Calculated properties

gaseous InF2(CH3) | r2SCAN+rVV10 | energy of dimerization per dimer, negative for a bound dimer -2.22 eV
free-standing (010) slab of polar orthorhombic (Pca21) Hf0.5Zr0.5O2 with 6 cation layers, [001] polar axis, Hf and Zr on alternating atomic planes, HCl adsorbed on both surfaces at 1 per 27 Å² each | LDA on r2SCAN+rVV10 geometries (remark: not checked against measurements; sensitive to the arrangement of H) | absolute value of the vacuum-level discontinuity across the film 0.00 eV
the gas-phase reaction InEt → InH + C2H4 | transition-state theory on ωB97M-V//PBE0-D3(BJ) (remark: not checked against measurements) | log10 of the HPL rate constant k∞ in s⁻¹ at 200 °C 0.9 | log10 of the HPL rate constant k∞ in s⁻¹ at 300 °C 3.0 | log10 of the HPL rate constant k∞ in s⁻¹ at 400 °C 4.5
Co on free-standing pristine 1L 1H-WSe2 under +6% biaxial strain (tensile) | r2SCAN+rVV10 (remark: this method missed its lab check) | maximum binding energy over all sites, relative to the free atom (positive = bound) 3.18 eV | adsorption energy at the most stable site relative to bulk Co, negative if more stable than the bulk 1.71 eV
amorphous Hf2Si2O5N2, reaction Si-N + H2O → Si-OH + H-N of one molecule with one Si-N bond, at one 1.78 Å bond picked for a low transition state and for a low product, with the attacked Si bonded to 3 O and 1 N, and the leaving N to 3 Si at angles of 116° and 120° to the bond | r2SCAN on r2SCAN+rVV10 geometries (remark: barely checked against measurements; a learned potential made the glass; probably about 0.2 eV too low, to judge by coupled cluster on molecules; the search is unsure in glasses with a metal) | E(TS) − E(free molecule) − E(empty glass) -0.01 eV | reaction barrier measured from the molecule's most stable state beside the bond 0.17 eV
gas-phase fragmentation of the SbHF2⁻ anion to H⁻ and neutral SbF2 | ωB97M-V//ωB97X-D3(BJ) (remark: not checked against measurements) | ΔE_diss(0 K) 3.02 eV
ionizing electron–molecule collision e + Si(CF3) → CF3 + Si⁺ + 2e in the gas phase | r2SCAN-D4//ωB97X-D3(BJ) (remark: not checked against measurements) | minimum energy thermochemically required for the reaction at 0 K 10.95 eV
a free-standing (001) film of 6 cation layers cut from monoclinic (P21/c) HfO2, with 1 H2O taken up on each face per 26 Å² cell | HSE06 on r2SCAN+rVV10 geometries (remark: not checked against measurements; sensitive to the arrangement of H; the k-mesh can miss a band edge) | Eea relative to the bulk conduction-band edge (mean of both sides) 2.18 eV
gas-phase dissociative ionization e⁻ + InMe(SMe) → In(SMe)⁺ + CH3 + 2 e⁻ | CCSD(T)//ωB97X-D3(BJ) (remark: not checked against measurements) | minimum energy thermochemically required for the reaction at 0 K 8.73 eV
polar orthorhombic (Pca21) Hf0.5Zr0.5O2 with Sr on 3.12% of the cation sites and compensating vacancies on 1.56% of the O sites, (111) film at -3% biaxial strain, one quasi-random Zr16Hf15SrO63 cell, single domain, axis 1 the long one and 3 along the polarization as counted from fluorite | r2SCAN+rVV10 | clamped-ion e33 0.59 C m⁻² | relaxed-ion minus clamped-ion piezoelectric constant e33 -3.20 C m⁻² | clamped-ion C33 459 GPa
HCHO on the (111) surface of iridium precovered with 13.6 fluorine atoms per nm², surface cell area 1.03 nm² | rev-vdW-DF2 | d_min(O–Ir), adsorbate O to surface Ir 2.06 angstrom | longest C–H bond in the adsorbed species 1.11 angstrom | d(C–O) in the adsorbate 1.23 angstrom
wurtzite Al0.75Sc0.25N:Mg (12.5% of cation sites) with compensating N vacancies (4.17% of N sites), zero external stress, random alloy modelled by one Al30Sc12Mg6N46 SQS | DFT-LDA | ε⊥^S (static, E ⊥ c) 9.81 | static dielectric constant along c at fixed strain 14.34
amorphous Si3N4 with surface densities of 4.3 NH2 and 4.3 NH per nm², tris(cyclopentadienyl)lanthanum adsorbed, 1.16 nm² supercell | rev-vdW-DF2//r2SCAN+rVV10 (remark: not checked against measurements; one patch of a glass that a learned potential made; the slab has a lower form) | adsorption energy for molecular (undissociated) adsorption, negative if favorable -1.41 eV
aqueous-phase Si–O bond scission by HF + H3O⁺ in the SiO2 model cluster Si(OSiH3)2F-OSiH3, 3 additional explicit water molecules, 1 M preassociated etchant, associative pathway | LC-ωPBE-D3(BJ)/SMD//B3LYP-D4 (remark: this method missed its lab check) | Gibbs free energy of activation ΔG‡ at 25 °C for the greatest climb from the reactants or any previously reached minimum 68.9 kJ/mol | log10 of the Eyring rate constant per bond (s⁻¹) at 25 °C and 1 M preassociated etchant 0.7
H3PO4-aided reaction of liquid water with Si(SiH3)3-Br (a cluster model of silicon after a halogen etch) that breaks the Si-Br bond, 3 added explicit waters, c(etchant) = 1 mol/L, direct no-adduct path instead of the lowest path located | ωB97M-V/SMD//B3LYP-D4 (remark: this method missed its lab check) | Gibbs free energy of activation ΔG‡ at 25 °C for the greatest climb from the reactants or any previously reached minimum 50.8 kJ/mol
single Mo adatom on the Mo/W(110) surface alloy with 25% Mo in the top layer | transition-state theory on RPBE with r2SCAN+rVV10's prefactor (remark: not checked against measurements; the added element's arrangement is assumed) | adatom hop rate per path along the easy diffusion direction at 25 °C 0.24 s⁻¹ | adatom hop rate per path along the easy diffusion direction at 100 °C 95 s⁻¹ | adatom hop rate per path along the easy diffusion direction at 250 °C 89000 s⁻¹ | adatom hop rate per path along the easy diffusion direction at 400 °C 3.9e+06 s⁻¹